First-principles data

MnFe3Co4 [Im-3m] | DFT (r2SCAN) | average formation energy E_f for a vacancy set 2.25 eV
ScPdZn [Cmcm] | DFT (r2SCAN) | average formation energy E_f for a vacancy set 1.51 eV
Sc2Mg2Ru [I4/mmm] | DFT (r2SCAN) | average formation energy E_f for a vacancy set 1.72 eV
Ti4GeSi7 [P-1] | DFT (r2SCAN) | average formation energy E_f for a vacancy set 0.76 eV
NiPdSi2 [Pmn2_1] | DFT (r2SCAN) | average formation energy E_f for a vacancy set 0.90 eV
CuAg3In [Pnma] | DFT (r2SCAN) | average formation energy E_f for a vacancy set 0.59 eV
Fe3Ge [Pm-3m] | DFT (r2SCAN) | average formation energy E_f for a vacancy set 1.54 eV
TmMnGe [P-62m] | DFT (r2SCAN) | average formation energy E_f for a vacancy set 1.31 eV
Mn6AlGe [C2/m] | DFT (r2SCAN) | average formation energy E_f for a vacancy set 1.44 eV
TcBe3 [P4/mmm] | DFT (r2SCAN) | average formation energy E_f for a vacancy set 0.99 eV
ZrPd6Au5 [Cmmm] | DFT (r2SCAN) | average formation energy E_f for a vacancy set 1.11 eV
Sr2ZnSi [P2_1/m] | DFT (r2SCAN) | average formation energy E_f for a vacancy set 1.45 eV